{"formula": "Y3Ni13B2", "sg": "P6/mmm", "case": "at 4.5 GPa", "xc": "LDA", "net magnetic moment μ [μ_B/atom]": 0.00, "observed": "Y3Ni13B2 (phase not stated) at ambient pressure: saturation moment per atom = 0.0139 μB (5 K, in 5 T, weak ferromagnetism)"}
{"formula": "CaTiCd4Sb4", "sg": "P2/m", "case": "+2.4% uniaxial strain along [010]", "xc": "PBEsol", "net magnetic moment μ [μ_B/atom]": 0.17}